Simulation summary

DFT-HSE06 run on theta-Al2O3 (C2/m), F on O's site next to F on O's site, in its lowest form at each charge (remark: not checked against measurements) finished: hydrostatic strain-induced shift in formation energy for charge state q = 0 at ΔV/V = -1.5% = 115 meV, hydrostatic strain-induced shift in formation energy for charge state q = 0 at ΔV/V = +1.5% = -117 meV, ΔE_form (-2% biaxial strain, (001) plane, q = 0) = 219 meV, ΔE_form (+2% biaxial strain, (001) plane, q = 0) = -243 meV, ΔE_f (q = 0) at -1% strain under uniaxial stress along [100] = 23 meV, ΔE_f (q = 0) at +1% strain under uniaxial stress along [100] = -18 meV
DFT-HSE06 run on zinc-blende GaAs (F-43m), O on As's site next to Si on Ga's site, in its lowest form at each charge finished: hydrostatic strain-induced shift in formation energy for charge state q = 0 at ΔV/V = -1.5% = -157 meV, hydrostatic strain-induced shift in formation energy for charge state q = 0 at ΔV/V = +1.5% = 143 meV, formation energy relative to the unstrained crystal at -2% biaxial strain in the (001) plane, most stable orientation, defect charge 0 = -626 meV, formation energy relative to the unstrained crystal at +2% biaxial strain in the (001) plane, most stable orientation, defect charge 0 = 39 meV, change in defect formation energy at -1% strain under uniaxial stress along [110] for charge state 0, most favorable orientation = -164 meV, change in defect formation energy at +1% strain under uniaxial stress along [110] for charge state 0, most favorable orientation = -9 meV
DFT-HSE06 run on 4H-SiC (P63mc), Mg on Si's site next to N on C's site, in its lowest form at each charge (remark: not checked against measurements) finished: hydrostatic strain-induced shift in formation energy for charge state q = -1 at ΔV/V = -1.5%, with E_F at the valence band maximum = 95 meV, hydrostatic strain-induced shift in formation energy for charge state q = -1 at ΔV/V = +1.5%, with E_F at the valence band maximum = -97 meV, ΔE_form (-2% biaxial strain, (001) plane, q = -1, E_F at VBM) = 184 meV, ΔE_form (+2% biaxial strain, (001) plane, q = -1, E_F at VBM) = -388 meV, formation enthalpy change of the defect in charge state -1 with uniaxial loading along [100] to -1% strain, preferred orientation, Fermi energy at the valence-band edge = -27 meV, formation enthalpy change of the defect in charge state -1 with uniaxial loading along [100] to +1% strain, preferred orientation, Fermi energy at the valence-band edge = -101 meV
DFT-HSE06 run on hafnon (HfSiO4), phosphorus–fluorine defect pair (P_{Si}–F_{O}), ground-state structure at each charge state q (remark: not checked against measurements) finished: hydrostatic strain-induced shift in formation energy for charge state q = -4 at ΔV/V = -1.5%, with E_F at the valence band maximum = 355 meV, hydrostatic strain-induced shift in formation energy for charge state q = -4 at ΔV/V = +1.5%, with E_F at the valence band maximum = -397 meV, ΔE_form (-2% biaxial strain, (001) plane, q = -4, E_F at VBM) = 360 meV, ΔE_form (+2% biaxial strain, (001) plane, q = -4, E_F at VBM) = -575 meV, formation enthalpy change of the defect in charge state -4 with uniaxial loading along [100] to -1% strain, preferred orientation, Fermi energy at the valence-band edge = 56 meV, formation enthalpy change of the defect in charge state -4 with uniaxial loading along [100] to +1% strain, preferred orientation, Fermi energy at the valence-band edge = -160 meV
DFT-HSE06 run on α-quartz SiO2 (No. 154), hydrogen–hafnium defect pair (H_{i}–Hf_{Si}), ground-state structure at each charge state q (remark: not checked against measurements) finished: hydrostatic strain-induced shift in formation energy for charge state q = +1 at ΔV/V = -1.5%, with E_F at the valence band maximum = 60 meV, hydrostatic strain-induced shift in formation energy for charge state q = +1 at ΔV/V = +1.5%, with E_F at the valence band maximum = -55 meV, ΔE_form (-2% biaxial strain, (001) plane, q = +1, E_F at VBM) = 136 meV, ΔE_form (+2% biaxial strain, (001) plane, q = +1, E_F at VBM) = -127 meV, formation enthalpy change of the defect in charge state +1 with uniaxial loading along [100] to -1% strain, preferred orientation, Fermi energy at the valence-band edge = -15 meV, formation enthalpy change of the defect in charge state +1 with uniaxial loading along [100] to +1% strain, preferred orientation, Fermi energy at the valence-band edge = -60 meV
DFT-HSE06 run on Si2N2O (Cmc21), Sc on Si's site, in its lowest form at each charge (remark: the supercell may bias an open shell's anisotropy; not checked against measurements) finished: hydrostatic strain-induced shift in formation energy for charge state q = 0 at ΔV/V = -1.5% = 156 meV, hydrostatic strain-induced shift in formation energy for charge state q = 0 at ΔV/V = +1.5% = -177 meV, ΔE_form (-2% biaxial strain, (001) plane, q = 0) = 303 meV, ΔE_form (+2% biaxial strain, (001) plane, q = 0) = -491 meV, ΔE_f (q = 0) at -1% strain under uniaxial stress along [100] = 120 meV, ΔE_f (q = 0) at +1% strain under uniaxial stress along [100] = -133 meV
DFT-HSE06 run on monoclinic HfO2 (P21/c), Nb on Hf's site next to a vacancy of O, in its lowest form at each charge (remark: the supercell may bias an open shell's anisotropy; not checked against measurements) finished: hydrostatic strain-induced shift in formation energy for charge state q = -1 at ΔV/V = -1.5%, with E_F at the valence band maximum = 7 meV, hydrostatic strain-induced shift in formation energy for charge state q = -1 at ΔV/V = +1.5%, with E_F at the valence band maximum = 7 meV, ΔE_form (-2% biaxial strain, (001) plane, q = -1, E_F at VBM) = 32 meV, ΔE_form (+2% biaxial strain, (001) plane, q = -1, E_F at VBM) = -98 meV, change in defect formation energy at -1% strain under uniaxial stress along [100], charge state -1, Fermi level at the VBM = 40 meV, change in defect formation energy at +1% strain under uniaxial stress along [100], charge state -1, Fermi level at the VBM = -41 meV
DFT-HSE06 run on GaN, zinc–cadmium defect pair (Zn_{Ga}–Cd_{Ga}), ground-state structure at each charge state q (remark: the pair may not be bound; not checked against measurements) finished: hydrostatic strain-induced shift in formation energy for charge state q = -2 at ΔV/V = -1.5%, with E_F at the valence band maximum = 212 meV, hydrostatic strain-induced shift in formation energy for charge state q = -2 at ΔV/V = +1.5%, with E_F at the valence band maximum = -209 meV, ΔE_form (-2% biaxial strain, (001) plane, q = -2, E_F at VBM) = 299 meV, ΔE_form (+2% biaxial strain, (001) plane, q = -2, E_F at VBM) = -623 meV, formation enthalpy change of the defect in charge state -2 with uniaxial loading along [100] to -1% strain, preferred orientation, Fermi energy at the valence-band edge = -25 meV, formation enthalpy change of the defect in charge state -2 with uniaxial loading along [100] to +1% strain, preferred orientation, Fermi energy at the valence-band edge = -133 meV
DFT-HSE06 run on monoclinic ZrO2 (P21/c), C on O's site next to Sr on Zr's site, in its lowest form at each charge (remark: not checked against measurements) finished: hydrostatic strain-induced shift in formation energy for charge state q = 0 at ΔV/V = -1.5% = 233 meV, hydrostatic strain-induced shift in formation energy for charge state q = 0 at ΔV/V = +1.5% = -284 meV, ΔE_form (-2% biaxial strain, (001) plane, q = 0) = 257 meV, ΔE_f (q = 0) at -1% strain under uniaxial stress along [100] = 54 meV, ΔE_f (q = 0) at +1% strain under uniaxial stress along [100] = -73 meV
DFT-HSE06 run on monoclinic Ga2O3, oxygen–zirconium defect pair (O_{i}–Zr_{Ga}), ground-state structure at each charge state q (remark: not checked against measurements) finished: hydrostatic strain-induced shift in formation energy for charge state q = -1 at ΔV/V = -1.5%, with E_F at the valence band maximum = 323 meV, hydrostatic strain-induced shift in formation energy for charge state q = -1 at ΔV/V = +1.5%, with E_F at the valence band maximum = -313 meV, ΔE_form (-2% biaxial strain, (001) plane, q = -1, E_F at VBM) = 620 meV, ΔE_form (+2% biaxial strain, (001) plane, q = -1, E_F at VBM) = -714 meV, change in defect formation energy at -1% strain under uniaxial stress along [100], charge state -1, Fermi level at the VBM = 56 meV, change in defect formation energy at +1% strain under uniaxial stress along [100], charge state -1, Fermi level at the VBM = -59 meV
DFT-HSE06 run on c-In2O3, vacancy–molybdenum defect pair (v_{In}–Mo_{In}), ground-state structure at each charge state q (remark: not checked against measurements) finished: hydrostatic strain-induced shift in formation energy for charge state q = 0 at ΔV/V = -1.5% = -9 meV, hydrostatic strain-induced shift in formation energy for charge state q = 0 at ΔV/V = +1.5% = -14 meV, formation energy relative to the unstrained crystal at -2% biaxial strain in the (001) plane, most stable orientation, defect charge 0 = -115 meV, formation energy relative to the unstrained crystal at +2% biaxial strain in the (001) plane, most stable orientation, defect charge 0 = -150 meV, change in defect formation energy at -1% strain under uniaxial stress along [110] for charge state 0, most favorable orientation = -36 meV, change in defect formation energy at +1% strain under uniaxial stress along [110] for charge state 0, most favorable orientation = -24 meV
DFT-HSE06 run on Si, chlorine–bismuth defect pair (Cl_{i}–Bi_{Si}), ground-state structure at each charge state q finished: hydrostatic strain-induced shift in formation energy for charge state q = 0 at ΔV/V = -1.5% = 301 meV, hydrostatic strain-induced shift in formation energy for charge state q = 0 at ΔV/V = +1.5% = -296 meV, formation energy relative to the unstrained crystal at -2% biaxial strain in the (001) plane, most stable orientation, defect charge 0 = 438 meV, change in defect formation energy at -1% strain under uniaxial stress along [110] for charge state 0, most favorable orientation = 58 meV
DFT-HSE06 run on ZnTe, hydrogen–phosphorus defect pair (H_{i}–P_{Te}), ground-state structure at each charge state q (remark: the pair may not be bound; not checked against measurements) finished: hydrostatic strain-induced shift in formation energy for charge state q = -2 at ΔV/V = -1.5%, with E_F at the valence band maximum = -63 meV, hydrostatic strain-induced shift in formation energy for charge state q = -2 at ΔV/V = +1.5%, with E_F at the valence band maximum = 53 meV, strain-induced change in formation energy of the defect in charge state -2 with the Fermi level at the valence band maximum, most favourable orientation, (001) biaxial strain of -2% = -219 meV, strain-induced change in formation energy of the defect in charge state -2 with the Fermi level at the valence band maximum, most favourable orientation, (001) biaxial strain of +2% = -159 meV, formation enthalpy change of the defect in charge state -2 with uniaxial loading along [110] to -1% strain, preferred orientation, Fermi energy at the valence-band edge = -128 meV, formation enthalpy change of the defect in charge state -2 with uniaxial loading along [110] to +1% strain, preferred orientation, Fermi energy at the valence-band edge = -46 meV
DFT-HSE06 run on InP, technetium dopant on an indium site, ground-state structure at each charge state q finished: hydrostatic strain-induced shift in formation energy for charge state q = +1 at ΔV/V = -1.5%, with E_F at the valence band maximum = -82 meV, hydrostatic strain-induced shift in formation energy for charge state q = +1 at ΔV/V = +1.5%, with E_F at the valence band maximum = 80 meV, ΔE_form (-2% biaxial strain, (001) plane, q = +1, E_F at VBM) = -34 meV, ΔE_form (+2% biaxial strain, (001) plane, q = +1, E_F at VBM) = 223 meV, change in defect formation energy at -1% strain under uniaxial stress along [110], charge state +1, Fermi level at the VBM = 26 meV, change in defect formation energy at +1% strain under uniaxial stress along [110], charge state +1, Fermi level at the VBM = 56 meV
DFT-HSE06 run on CdTe, cadmium divacancy (v_{Cd}–v_{Cd}), ground-state structure at each charge state q (remark: not checked against measurements) finished: hydrostatic strain-induced shift in formation energy for charge state q = -2 at ΔV/V = -1.5%, with E_F at the valence band maximum = -152 meV, hydrostatic strain-induced shift in formation energy for charge state q = -2 at ΔV/V = +1.5%, with E_F at the valence band maximum = 113 meV, strain-induced change in formation energy of the defect in charge state -2 with the Fermi level at the valence band maximum, most favourable orientation, (001) biaxial strain of -2% = -368 meV, strain-induced change in formation energy of the defect in charge state -2 with the Fermi level at the valence band maximum, most favourable orientation, (001) biaxial strain of +2% = -140 meV, formation enthalpy change of the defect in charge state -2 with uniaxial loading along [110] to -1% strain, preferred orientation, Fermi energy at the valence-band edge = -157 meV, formation enthalpy change of the defect in charge state -2 with uniaxial loading along [110] to +1% strain, preferred orientation, Fermi energy at the valence-band edge = -37 meV
DFT-HSE06 run on AlN, hafnium–beryllium defect pair (Hf_{Al}–Be_{Al}), ground-state structure at each charge state q (remark: not checked against measurements) finished: hydrostatic strain-induced shift in formation energy for charge state q = 0 at ΔV/V = -1.5% = 58 meV, hydrostatic strain-induced shift in formation energy for charge state q = 0 at ΔV/V = +1.5% = -59 meV, ΔE_form (-2% biaxial strain, (001) plane, q = 0) = 245 meV, ΔE_form (+2% biaxial strain, (001) plane, q = 0) = -309 meV, change in defect formation energy at -1% strain under uniaxial stress along [100] for charge state 0, most favorable orientation = 45 meV, change in defect formation energy at +1% strain under uniaxial stress along [100] for charge state 0, most favorable orientation = -54 meV
DFT-HSE06 run on bixbyite Y2O3, silicon–calcium defect pair (Si_{Y}–Ca_{Y}), ground-state structure at each charge state q (remark: the supercell may bias an open shell's anisotropy; not checked against measurements) finished: hydrostatic strain-induced shift in formation energy for charge state q = +1 at ΔV/V = -1.5%, with E_F at the valence band maximum = -120 meV, hydrostatic strain-induced shift in formation energy for charge state q = +1 at ΔV/V = +1.5%, with E_F at the valence band maximum = 101 meV, strain-induced change in formation energy of the defect in charge state +1 with the Fermi level at the valence band maximum, most favourable orientation, (001) biaxial strain of -2% = -255 meV, strain-induced change in formation energy of the defect in charge state +1 with the Fermi level at the valence band maximum, most favourable orientation, (001) biaxial strain of +2% = 81 meV, formation enthalpy change of the defect in charge state +1 with uniaxial loading along [110] to -1% strain, preferred orientation, Fermi energy at the valence-band edge = -64 meV, formation enthalpy change of the defect in charge state +1 with uniaxial loading along [110] to +1% strain, preferred orientation, Fermi energy at the valence-band edge = 10 meV
DFT-HSE06 run on sphalerite (ZnS), sulfur on the zinc site, ground-state structure at each charge state q (remark: not checked against measurements) finished: hydrostatic strain-induced shift in formation energy for charge state q = 0 at ΔV/V = -1.5% = 71 meV, hydrostatic strain-induced shift in formation energy for charge state q = 0 at ΔV/V = +1.5% = -76 meV, formation energy relative to the unstrained crystal at -2% biaxial strain in the (001) plane, most stable orientation, defect charge 0 = -52 meV, formation energy relative to the unstrained crystal at +2% biaxial strain in the (001) plane, most stable orientation, defect charge 0 = -156 meV, change in defect formation energy at -1% strain under uniaxial stress along [110] for charge state 0, most favorable orientation = -53 meV, change in defect formation energy at +1% strain under uniaxial stress along [110] for charge state 0, most favorable orientation = -40 meV
DFT-HSE06 run on cubic BAs (No. 216), antimony dopant on a boron site, ground-state structure at each charge state q (remark: not checked against measurements) finished: hydrostatic strain-induced shift in formation energy for charge state q = +2 at ΔV/V = -1.5%, with E_F at the valence band maximum = 348 meV, hydrostatic strain-induced shift in formation energy for charge state q = +2 at ΔV/V = +1.5%, with E_F at the valence band maximum = -338 meV, strain-induced change in formation energy of the defect in charge state +2 with the Fermi level at the valence band maximum, most favourable orientation, (001) biaxial strain of -2% = 928 meV, strain-induced change in formation energy of the defect in charge state +2 with the Fermi level at the valence band maximum, most favourable orientation, (001) biaxial strain of +2% = -296 meV, formation enthalpy change of the defect in charge state +2 with uniaxial loading along [110] to -1% strain, preferred orientation, Fermi energy at the valence-band edge = 312 meV, formation enthalpy change of the defect in charge state +2 with uniaxial loading along [110] to +1% strain, preferred orientation, Fermi energy at the valence-band edge = -75 meV
DFT-HSE06 run on rutile SnO2 (No. 136), vacancy–niobium defect pair (v_{Sn}–Nb_{Sn}), ground-state structure at each charge state q (remark: the supercell may bias an open shell's anisotropy; not checked against measurements) finished: hydrostatic strain-induced shift in formation energy for charge state q = -2 at ΔV/V = -1.5%, with E_F at the valence band maximum = 121 meV, hydrostatic strain-induced shift in formation energy for charge state q = -2 at ΔV/V = +1.5%, with E_F at the valence band maximum = -144 meV, ΔE_form (-2% biaxial strain, (001) plane, q = -2, E_F at VBM) = 324 meV, ΔE_form (+2% biaxial strain, (001) plane, q = -2, E_F at VBM) = -403 meV, formation enthalpy change of the defect in charge state -2 with uniaxial loading along [100] to -1% strain, preferred orientation, Fermi energy at the valence-band edge = 33 meV, formation enthalpy change of the defect in charge state -2 with uniaxial loading along [100] to +1% strain, preferred orientation, Fermi energy at the valence-band edge = -45 meV
DFT-HSE06 run on hexagonal La2O3 (No. 164), oxygen–yttrium defect pair (O_{i}–Y_{La}), ground-state structure at each charge state q (remark: not checked against measurements) finished: hydrostatic strain-induced shift in formation energy for charge state q = +2 at ΔV/V = -1.5%, with E_F at the valence band maximum = 180 meV, hydrostatic strain-induced shift in formation energy for charge state q = +2 at ΔV/V = +1.5%, with E_F at the valence band maximum = -179 meV, ΔE_form (+2% biaxial strain, (001) plane, q = +2, E_F at VBM) = -171 meV, formation enthalpy change of the defect in charge state +2 with uniaxial loading along [100] to -1% strain, preferred orientation, Fermi energy at the valence-band edge = 80 meV, formation enthalpy change of the defect in charge state +2 with uniaxial loading along [100] to +1% strain, preferred orientation, Fermi energy at the valence-band edge = -16 meV